Calculated properties

According to harmonic transition-state theory on rev-vdW-DF2, the reaction CH2CHCHCH* → CH2CHCHC* + H* on Ru(10-11) (remark: this method missed its lab check on barriers) has a log10 of the forward rate constant in s⁻¹ (200 °C) of 11.6, a log10 of the forward rate constant in s⁻¹ (300 °C) of 11.8, a log10 of the forward rate constant in s⁻¹ (400 °C) of 12.0 and a log10 of the backward rate constant in s⁻¹ (300 °C, per site at unit coverages) of 5.2.
At the harmonic transition-state theory on r2SCAN+rVV10//rev-vdW-DF2 level, the reaction MoO$_{2}$(CH$_{3}$)Cl* + H* → MoO$_{2}$Cl* + CH$_{4}$* on the Mo(321) surface (remark: the same calculation in rev-vdW-DF2 missed its lab check on barriers; the saddle is only one stage's, and another may be higher; DFT didn't follow the whole path) shows a log10 of the forward rate constant in s⁻¹ (200 °C, per site at unit coverages) of -1.8, a log10 of the forward rate constant in s⁻¹ (300 °C, per site at unit coverages) of 0.9, a log10 of the forward rate constant in s⁻¹ (400 °C, per site at unit coverages) of 2.7 and a log10 of the backward rate constant in s⁻¹ (300 °C, per site at unit coverages) of 4.3.